Calculated properties

rev-vdW-DF2 run on the reaction AlI3* → AlI2* + I* on Mo(110) (remark: this method missed its lab check; the barrier may be too low, as DFT didn't follow the whole path; it probably has a faster way to split; no saddle, as the path falls straight to the products; a reactant or product has no intact minimum) finished: apparent barrier along the proposed path, referenced to the gas-phase reactant = -4.33 eV